interstitial P in the subsurface region of the Mo/Si-terminated tetragonal MoSi2(110) surface, P: 1.9 at./nm², strongest-binding site 2.15–4.3 Å deep by rev-vdW-DF2 (remark: metastable, as a structure with a displaced host atom lies over 1 eV lower) => height h of P above the top atoms of the bare surface -3.34 Å, nearest P–Si separation 2.13 Å, nearest P–Mo separation 2.19 Å, net Bader charge of P -1.29 e